First-principles data

With DFT (r2SCAN), we obtain for a W–Zn defect pair (W<sub>In</sub>–Zn<sub>Ga</sub>) in InGaZnO<sub>4</sub> (space group P2/m, No. 10) (with its cations ordered, in its lowest form at each charge) (remark: not checked against measurements) a transition level above valence band (+2/+1) of 1.58 eV, a pressure coefficient of the transition level's height above the valence band (+2/+1) of -32 meV/GPa and a pressure coefficient of the transition level's depth below the conduction band (+2/+1) of 52 meV/GPa.
Calculations on W incorporated on the Al sublattice (W<sub>Al</sub>) in wurtzite AlN (in its lowest form at each charge) with DFT (r2SCAN) (remark: not checked against measurements) yield a transition level above valence band (+3/+2) of 1.17 eV, a pressure coefficient of the transition level's height above the valence band (+3/+2) of -10 meV/GPa and a pressure coefficient of the transition level's depth below the conduction band (+3/+2) of 52 meV/GPa.
With G0W0 from r2SCAN + r2SCAN relaxation energies, we obtain for a Mo interstitial (Mo<sub>i</sub>) in HfSiO<sub>4</sub> (space group I4<sub>1</sub>/amd, No. 141) (remark: a lower state may be missing; less sure for a partly filled d or f shell; an unsure finite-size correction; the host's gap may be too narrow; not converged with the cell's size; not checked against measurements) a transition level above valence band (+6/+5) of 0.97 eV.
Calculations on Ru on Ga's site in wurtzite GaN (space group P63mc) (net spin 0 μB at charge +1 and 1 μB at charge 0) with DFT (r2SCAN) (remark: this method missed its lab check) yield a transition level above valence band (+1/0) of 1.98 eV and a transition level below conduction band (+1/0) of 0.38 eV.
With r2SCAN with HSE06 band edges, we obtain for a Mg interstitial (Mg<sub>i</sub>) in cubic Sc<sub>2</sub>O<sub>3</sub> (remark: a lower state may be missing; the carriers may be the host's own; the host's gap may be too narrow; the carriers probably lie mostly on the host's atoms) a transition level above valence band (+2/+1) of 4.64 eV, a transition level below conduction band (+2/+1) of 1.06 eV, a transition level above valence band (+1/0) of 4.96 eV and a transition level below conduction band (+1/0) of 0.73 eV.
With DFT (r2SCAN), we obtain for a B–Mg defect pair (B<sub>C</sub>–Mg<sub>C</sub>) in cubic diamond (C) (in its lowest form at each charge) a transition level above valence band (0/-1) of 1.71 eV, a pressure coefficient of the transition level's height above the valence band (0/-1) of 2 meV/GPa and a pressure coefficient of the transition level's depth below the conduction band (0/-1) of 3 meV/GPa.
Calculations on a Cr interstitial (Cr<sub>i</sub>) in zinc-blende AlSb with r2SCAN+rVV10 with HSE06 band edges (remark: a lower state may be missing; the guest may have taken a host atom's site; spin-orbit coupling matters here, and is left out; less sure for a partly filled d or f shell) yield a transition level above valence band (+1/-1) of 1.57 eV and a transition level below conduction band (+1/-1) of 0.19 eV.
With DD-RSH-CAM, we obtain for H on N's site in GaAl7N8 (space group Cm) (an ordered alloy, on the 4b site with 3 Al + 1 Ga neighbours at a mean 1.90 Å) a transition level above valence band (+2/0) of 3.55 eV, a transition level below conduction band (+2/0) of 2.44 eV, a transition level above valence band (0/-1) of 5.11 eV, a transition level below conduction band (0/-1) of 0.88 eV, a transition level above valence band (-1/-2) of 5.66 eV and a transition level below conduction band (-1/-2) of 0.33 eV.
With PBEsol on r2SCAN geometries, we obtain for an added Ge atom in organosilicate glass (SiCOH), methyl-to-silicon ratio 2:3 (mean over cells' lowest sites) (remark: not checked against measurements; the glass is a bond-switching model) a transition level above valence band (+2/0) of 1.65 eV.
Calculations on Ti on Ge's site in diamond-cubic Ge (space group Fd-3m) (net spin 1 μB at charge -1 and 2 μB at charge -2, in a metastable form at charge -1) with hybrid DFT (HSE06) (remark: it has rearranged away from the named sites; a lower state was found; one charge would lose its carrier to a band; this level is far from its measurements) yield a transition level above valence band (-1/-2) of 0.85 eV and a transition level below conduction band (-1/-2) of -0.05 eV. Measurements on Ge (Fd-3m) find a defect level below the conduction band of 0.201 eV (for Ti, double acceptor, -/2-, substitutional, enthalpy corrected for capture barrier, DLTS) and a defect level below the conduction band of 0.228 eV (for Ti, double acceptor -/2-, substitutional, apparent activation energy, DLTS).
With G0W0 from r2SCAN + r2SCAN relaxation energies, we obtain for Ru on Y's site in rhombohedral YOF (space group R-3m) (remark: less sure for a partly filled d or f shell; the host's gap may be too narrow; not converged with the cell's size; not checked against measurements) a transition level above valence band (+2/+1) of 2.43 eV and a transition level above valence band (-2/-3) of 5.87 eV.
With hybrid DFT (HSE06), we obtain for Ge incorporated on the Zr sublattice (Ge<sub>Zr</sub>) in HfZrO<sub>4</sub> (space group Cmmm, No. 65) (remark: a charge may not be stable; the host's gap may be too narrow) a transition level above valence band (+1/0) of 0.50 eV and a transition level below conduction band (+1/0) of 4.82 eV.
Calculations on a Cr interstitial (Cr<sub>i</sub>) in α-GeTe with hybrid DFT (HSE06) (remark: a lower state may be missing; spin-orbit coupling matters here, and is left out; a less sure level; may be too deep; less sure for a partly filled d or f shell; this method missed its lab check) yield a transition level above valence band (+1/0) of 0.72 eV and a transition level below conduction band (+1/0) of 0.01 eV.
Calculations on interstitial N inside the layer in free-standing monolayer WSi2N4 with hybrid DFT (HSE06) (remark: the same atoms are lower as another defect; a charge is only barely stable; such values missed their lab check) yield a transition level above valence band (+1/0) of 0.08 eV, a transition level below conduction band (+1/0) of 2.56 eV and a transition level relative to the vacuum level (+1/0) of -5.40 eV.
Calculations on P on In's site in bixbyite In2O3 (space group Ia-3) (on the 24d site with 6 O neighbours at a mean 2.19 Å) with HSE06 + a hydrogenic model with r2SCAN's band mass (remark: the host's gap may be too narrow) yield a transition level above valence band (+2/+1) of 2.51 eV, a transition level below conduction band (+2/+1) of 0.10 eV, a transition level above valence band (+1/0) of 2.58 eV and a transition level below conduction band (+1/0) of 0.03 eV.
With r2SCAN+rVV10, we obtain for Ni interstitial inside the layer of free-standing monolayer 2H-MoTe<sub>2</sub> (remark: such values missed their lab check) a transition level above valence band (+1/0) of -0.15 eV, a transition level below conduction band (+1/0) of 1.32 eV, a transition level relative to the vacuum level (+1/0) of -5.22 eV, a transition level above valence band (0/-1) of 1.23 eV, a transition level below conduction band (0/-1) of -0.06 eV and a transition level relative to the vacuum level (0/-1) of -3.85 eV.
Calculations on amorphous Si<sub>3</sub>N<sub>4</sub> with one added Ga atom (mean over cells' lowest sites) with r2SCAN+rVV10 on r2SCAN geometries (remark: not checked against measurements; a learned potential made the glass; the guest binds to a flaw of the glass in some cells) yield a transition level above valence band (+3/+1) of 0.68 eV.
With DD-r2SCAN, we obtain for N on C's site next to O on C's site in 4H-SiC (space group P63mc) (in its lowest form at each charge) (remark: its two charges lie on unlike sites or axes; not checked against measurements) a transition level above valence band (+1/-1) of 3.01 eV, a pressure coefficient of the transition level's height above the valence band (+1/-1) of 13 meV/GPa and a pressure coefficient of the transition level's depth below the conduction band (+1/-1) of -10 meV/GPa.
Calculations on an Ag interstitial (Ag<sub>i</sub>) in beta-Si<sub>3</sub>N<sub>4</sub> (net spin 1 μB at charge 0 and 0 μB at charge -1) with DD-r2SCAN yield a transition level above valence band (0/-1) of 5.39 eV and a transition level below conduction band (0/-1) of 1.56 eV.
With r2SCAN with HSE06 band edges, we obtain for a Cl interstitial (Cl<sub>i</sub>) in zinc-blende GaAs (space group F-43m, No. 216) (remark: a lower state may be missing; spin-orbit coupling matters here, and is left out) a transition level above valence band (+1/-1) of 0.97 eV and a transition level below conduction band (+1/-1) of 0.39 eV.
Calculations on Sb incorporated on the La sublattice (Sb<sub>La</sub>) in rhombohedral LaAlO<sub>3</sub> (space group R-3c, No. 167) with r2SCAN with HSE06 band edges (remark: r2SCAN misplaces the host's 4f levels; the host's gap may be too narrow) yield a transition level above valence band (+2/0) of 1.39 eV and a transition level below conduction band (+2/0) of 3.93 eV.
With hybrid DFT (HSE06), we obtain for a Cr interstitial (Cr<sub>i</sub>) in cubic BAs (space group F-43m, No. 216) (remark: a lower state may be missing; less sure for a partly filled d or f shell; a charge may not be stable; this method missed its lab check) a transition level above valence band (+2/+1) of 0.01 eV and a transition level below conduction band (+2/+1) of 1.82 eV.
With hybrid DFT (HSE06), we obtain for Si on O's site in ferroelectric LiNbO3 (space group R3c) (remark: an unsure finite-size correction; the host's gap is unsure) a transition level above valence band (+6/+4) of 4.12 eV and a transition level below conduction band (+6/+4) of 1.11 eV.
With r2SCAN with HSE06 band edges, we obtain for P incorporated on the O sublattice (P<sub>O</sub>) in ferroelectric orthorhombic HfO<sub>2</sub> (on the 4a site with 3 Hf + 1 O neighbours at a mean 2.21 Å) (remark: the host's gap may be too narrow; this method missed its lab check) a transition level above valence band (+3/+1) of 2.75 eV and a transition level below conduction band (+3/+1) of 3.33 eV.
With r2SCAN+rVV10 with HSE06 band edges, we obtain for Pb on W's site in 2H-WSe2 (space group P63/mmc) (remark: spin-orbit coupling matters here, and is left out) a transition level above valence band (0/-1) of 0.61 eV, a transition level below conduction band (0/-1) of 0.90 eV, a transition level above valence band (-1/-2) of 1.06 eV and a transition level below conduction band (-1/-2) of 0.45 eV.
With DFT (r2SCAN), we obtain for a P–vacancy defect pair (P<sub>Si</sub>–V<sub>O</sub>) in α-quartz SiO<sub>2</sub> (in its lowest form at each charge) (remark: not checked against measurements) a transition level above valence band (0/-1) of 5.24 eV.
Calculations on Ga on Al's site in MgAl2O4 spinel (space group Fd-3m) with r2SCAN with HSE06 band edges (remark: a charge may not be stable; the host's gap may be too narrow) yield a transition level above valence band (0/-2) of 7.07 eV and a transition level below conduction band (0/-2) of 0.12 eV.
Calculations on substitutional Cu (Cu<sub>Si</sub>) in diamond cubic Si with r2SCAN with HSE06 band edges (remark: less sure for a partly filled d or f shell; a charge may not be stable; this method missed its lab check) yield a transition level above valence band (-1/-2) of 1.07 eV and a transition level below conduction band (-1/-2) of 0.07 eV. Experimentally, Si (Fd-3m) has a defect level below the conduction band of 0.167 eV (for Cu, substitutional, double acceptor (-/2-), DLTS activation energy) and a defect level below the conduction band of 0.16 eV (for Cu, double acceptor, substitutional).
With hybrid DFT (HSE06), we obtain for Nb on Hf's site beside a vacancy of S in free-standing monolayer 1T-HfS2 (remark: the carrier is lower when delocalised; such values missed their lab check) a transition level above valence band (0/-1) of 2.45 eV, a transition level below conduction band (0/-1) of -0.27 eV and a transition level relative to the vacuum level (0/-1) of -4.61 eV.
Calculations on Ru incorporated on the Li sublattice (Ru<sub>Li</sub>) in ferroelectric LiTaO<sub>3</sub> (space group R3c, No. 161) with DD-RSH-CAM (remark: less sure for a partly filled d or f shell) yield a transition level above valence band (+4/+3) of 2.40 eV, a transition level below conduction band (+4/+3) of 4.22 eV, a transition level above valence band (+3/+2) of 3.18 eV, a transition level below conduction band (+3/+2) of 3.44 eV, a transition level above valence band (+2/+1) of 3.85 eV and a transition level below conduction band (+2/+1) of 2.77 eV.
With r2SCAN with HSE06 band edges, we obtain for interstitial Mo in monoclinic ZrO2 (space group P21/c) (remark: a lower state may be missing; less sure for a partly filled d or f shell; an unsure finite-size correction; the host's gap may be too narrow) a transition level above valence band (+6/+5) of 0.72 eV, a transition level below conduction band (+6/+5) of 4.49 eV, a transition level above valence band (+5/+4) of 1.65 eV, a transition level below conduction band (+5/+4) of 3.56 eV, a transition level above valence band (+4/+3) of 2.01 eV and a transition level below conduction band (+4/+3) of 3.19 eV.
Calculations on Gd incorporated on the Zn sublattice (Gd<sub>Zn</sub>) in inverse spinel Zn<sub>2</sub>SnO<sub>4</sub> (space group P4<sub>1</sub>22, No. 91) (on the 4c site with 4 O neighbours at a mean 1.99 Å) with DD-RSH-CAM + a hydrogenic model with r2SCAN's band mass (remark: the host's gap may be too wide; this method missed its lab check; 4f levels left out) yield a transition level above valence band (+1/0) of 4.75 eV and a transition level below conduction band (+1/0) of 0.03 eV.